DFT results

orthorhombic Eu₄SSe₂Te (Cmmm) was studied in LDA+U, where its density of states within about 0.2 eV of the Fermi level equals 0.039 states/eV per atom, its spin polarisation near the Fermi level equals 99.18 % and its largest spin moment on one atom equals 6.737 μB.
tetragonal CaMgLaAg (P4mm) was studied in r2SCAN+SOC, where its density of states within about 0.2 eV of the Fermi level equals 0.804 states/eV per atom.
orthorhombic HfGe (Cmcm) was studied in r2SCAN+SOC, where its density of states within about 0.2 eV of the Fermi level equals 0.295 states/eV per atom.
Within SCAN+rVV10, monoclinic Cu₃Ga₂ (C2/m) is found to have a density of states within about 0.2 eV of the Fermi level of 0.253 states/eV per atom.